First-principles data

At the HSE level, Al on B's site in h-BN (P63/mmc) (at the measured lattice, charge -1, spin 1/2, about Cs symmetry, nucleus: N with 2 B at 1.41 Å and 1 Al at 1.78 Å, 3.63 Å from the atom with the most spin, mean of 2 alike) (remark: this charge is never the stable one) shows an isotropic hyperfine parameter A_iso of ¹⁴N of 3.54 MHz, a nitrogen-14 anisotropic hyperfine parameter (A∥ − a)/2 of 0.52 MHz, a ¹⁴N quadrupole coupling constant e²qQ/h of -1.97 MHz, a quadrupolar asymmetry parameter ηQ of 0.13, a Voronoi atomic spin population ρ of 0.008 electrons and a spin-up minus spin-down s occupation in the atom's PAW sphere of 0.001 electrons.
According to r2SCAN on HSE06 geometries, a B–Al defect pair (BSi–AlSi) in orthorhombic Si₂N₂O (No. 36) (charge -1, spin 1/2, about C1 symmetry, nucleus: N with 1 B at 1.62 Å, 1 Si at 1.77 Å and 1 Al at 1.90 Å, with the most spin) (remark: in a test radical the isotropic part was over 25% off the all-electron value) has an isotropic hyperfine parameter A_iso of ¹⁴N of 50.2 MHz and a nitrogen-14 anisotropic hyperfine parameter (A∥ − a)/2 of 37.5 MHz.
At the PBEsol on HSE06 geometries level, a N–Ge defect pair (Nᵢ–Ge_Al) in wurtzite AlN (No. 186) (charge +1, spin 1/2, about Cs symmetry, nucleus: N with 1 Ge at 1.84 Å and 3 Al at 1.89 to 1.94 Å, 2.82 Å from the atom with the most spin, mean of 2 alike) shows an isotropic hyperfine parameter A_iso of ¹⁴N of 2.84 MHz, a nitrogen-14 anisotropic hyperfine parameter (A∥ − a)/2 of 0.97 MHz, a ¹⁴N quadrupole coupling constant e²qQ/h of 1.89 MHz and a Voronoi atomic spin population ρ of 0.017 electrons.
According to DD-PBE0 on HSE06 geometries, a N–N defect pair (NO–NO) in θ-Al₂O₃ (No. 12) (charge -1, spin 1/2, on the O site with 3 Al at a mean 1.79 Å and the O site with 3 Al at a mean 1.79 Å, about C2h symmetry, nucleus: N with 3 Al at 1.78 to 1.85 Å, part of the defect and with the most spin, mean of 2 alike) (remark: this charge is never the stable one) has an isotropic hyperfine parameter A_iso of ¹⁴N of 43.2 MHz, a nitrogen-14 anisotropic hyperfine parameter (A∥ − a)/2 of 23.8 MHz, a ¹⁴N quadrupole coupling constant e²qQ/h of 2.55 MHz and a Voronoi atomic spin population ρ of 0.475 electrons.
At the HSE level, a Li–Li defect pair (Liᵢ–Li_Ga) in hexagonal GaN (charge 0, spin 1/2, about Cs symmetry, nucleus: N with 3 Ga at 1.94 to 1.97 Å and 1 Li at 1.96 Å, with the most spin) shows an isotropic hyperfine parameter A_iso of ¹⁴N of 26.1 MHz, a nitrogen-14 anisotropic hyperfine parameter (A∥ − a)/2 of 35.4 MHz, a ¹⁴N quadrupole coupling constant e²qQ/h of 4.16 MHz, a quadrupolar asymmetry parameter ηQ of 0.06, a Voronoi atomic spin population ρ of 0.748 electrons and a spin-up minus spin-down s occupation in the atom's PAW sphere of 0.019 electrons.
According to r2SCAN on HSE06 geometries, N on O's site next to Sr on Hf's site in HfZrO4 (Pc) (polar orthorhombic phase, Hf and Zr in alternate (001) planes, charge 0, spin 1/2, on the O site with 2 Hf and 1 Zr at a mean 2.11 Å, about C1 symmetry, nucleus: N with 1 O at 1.38 Å, 1 Hf at 2.17 Å, 1 Zr at 2.19 Å and 1 Sr at 2.70 Å, part of the defect and with the most spin) (remark: in a test radical the isotropic part was over 25% off the all-electron value) has an isotropic hyperfine parameter A_iso of ¹⁴N of 51.1 MHz and a nitrogen-14 anisotropic hyperfine parameter (A∥ − a)/2 of 39.4 MHz.
According to DD-PBE0 on HSE06 geometries, a Ti–Al defect pair (TiSi–AlSi) in β-Si₃N₄ (charge 0, spin 1/2, about C1 symmetry, nucleus: N with 3 Si at 1.74 to 1.76 Å, 2.86 Å from the atom with the most spin) has an isotropic hyperfine parameter A_iso of ¹⁴N of 5.62 MHz, a nitrogen-14 anisotropic hyperfine parameter (A∥ − a)/2 of 5.30 MHz, a ¹⁴N quadrupole coupling constant e²qQ/h of -1.44 MHz and a Voronoi atomic spin population ρ of 0.092 electrons.
At the PBEsol on HSE06 geometries level, a N–N defect pair (NC–NC) in diamond (C) (charge +1, spin 1/2, about D3d symmetry, nucleus: N with 3 C at 1.48 Å, part of the defect and with the most spin, mean of 2 alike) shows an isotropic hyperfine parameter A_iso of ¹⁴N of 81.2 MHz, a nitrogen-14 anisotropic hyperfine parameter (A∥ − a)/2 of 23.6 MHz, a ¹⁴N quadrupole coupling constant e²qQ/h of -3.18 MHz and a Voronoi atomic spin population ρ of 0.393 electrons.
At the r2SCAN on HSE06 geometries level, a N–N defect pair (NO–NO) in cubic Y₂O₃ (charge +2, spin 1, about C2 symmetry, nucleus: N with 1 N at 1.27 Å and 3 Y at 2.36 to 2.58 Å, part of the defect and with the most spin, mean of 2 alike) (remark: in a test radical the isotropic part was over 25% off the all-electron value) shows an isotropic hyperfine parameter A_iso of ¹⁴N of 20.7 MHz and a nitrogen-14 anisotropic hyperfine parameter (A∥ − a)/2 of -11.0 MHz.
At the r2SCAN on HSE06 geometries level, a N–Ag defect pair (NO–AgZn) in wurtzite ZnO (No. 186) (charge +3, spin 1/2, about Cs symmetry, nucleus: N with 1 O at 1.23 Å and 1 Ag at 2.04 Å, part of the defect and with the most spin) (remark: in a test radical the isotropic part was over 25% off the all-electron value) shows an isotropic hyperfine parameter A_iso of ¹⁴N of 42.1 MHz and a nitrogen-14 anisotropic hyperfine parameter (A∥ − a)/2 of 37.7 MHz.
At the DD-PBE0 on HSE06 geometries level, N on O's site next to N on O's site in HfO2 (Pca21) (charge -1, spin 1/2, on the O site with 3 Hf at a mean 2.10 Å and the O site with 4 Hf at a mean 2.18 Å, about C1 symmetry, nucleus: N with 3 Hf at 2.10 to 2.17 Å, part of the defect and with the most spin) (remark: this charge is never the stable one; the electron may be partly the host's own) shows an isotropic hyperfine parameter A_iso of ¹⁴N of 18.4 MHz, a nitrogen-14 anisotropic hyperfine parameter (A∥ − a)/2 of 36.0 MHz, a ¹⁴N quadrupole coupling constant e²qQ/h of 5.87 MHz and a Voronoi atomic spin population ρ of 0.806 electrons.